Within r2SCAN, tetragonal BaSr2Zn3 [P4/mmm] is found to have a volume of 31 Å³/atom. monoclinic LaMg3Pt [P2_1/m] was studied in r2SCAN, where its volume equals 24 Å³/atom. orthorhombic Au5Al4 [Immm] was studied in r2SCAN, where its volume equals 16 Å³/atom. trigonal Ca2SF2 [P-3m1] was studied in r2SCAN, where its volume equals 17 Å³/atom. Within r2SCAN+U, Ca2Cu(Te2O4F2)(TeO3)2 [P-1] is found to have a volume of 16 Å³/atom. orthorhombic TlAg2PO4 [I222] was studied in r2SCAN, where its volume equals 15 Å³/atom. Within r2SCAN, trigonal Ac3Ga5SiO14 [P3] is found to have a volume of 13 Å³/atom. Within r2SCAN+rVV10, CsLuUS5 [Cmcm] is found to have a volume of 27 Å³/atom.